{"compound": "amorphous InGaZnO4 of low density (5.53 g/cm³)", "system": "Zn atom (bonded to 4 O at 1.88 to 2.05 Å), defect-free, quenched sample 8", "method": "HSE06 on r2SCAN geometries", "remark": "such values missed their lab check; a learned potential made the glass", "quadrupole coupling C_Q of ⁶⁷Zn [MHz]": 23.1}